Within DFT (r2SCAN), L12-ordered CoPd₃ is found to have a magnitude of the spin polarisation of the Fermi-level density of states of 70 %.